Co₂OBr₂ in No. 119 by r²SCAN => total magnetic moment per atom 0.00 μB/atom
ZrCu₂BaSe₄ in No. 12 by DD-r2SCANH with spin-orbit coupling => lowest direct band-to-band transition energy minus band gap in DD-r2SCANH 0.00 eV
NaGeSbO₅ in No. 15 by r²SCAN => incompressibility 104 GPa
rutile manganous fluoride in No. 136 by r2SCAN+U => computed minimum direct band gap 3.69 eV; vs expt.: band gap 9.0 eV (rutile)